Calculated properties

| crystal | space group | method | unscreened Drude plasma energy [eV] | unscreened plasma energy (minimum over polarisation directions) [eV] | lowest plasmon energy [eV] | solar absorptance at zero transmittance [%] | fraction of daylight transmitted by a 10-nm-thick film [%] | width of the hyperbolic frequency range [eV] |
|---|---|---|---|---|---|---|---|---|
| Ca3Pd2As4 | C2/m | r2SCAN | 3.42 | 1.81 | 15.00 | 59 | 28 | 0.55 |